At the ωB97X-D3(BJ) level, the product complex of the gas-phase ligand exchange Sn(CH3)2Cl2 + Al(CH3)3 → Sn(CH3)3Cl + Al(CH3)2Cl (singlet) shows a Al-Cl distance (bond that the reaction forms) of 2.17 Å and a Al-Cl Mayer bond order (bond that the reaction forms) of 0.92.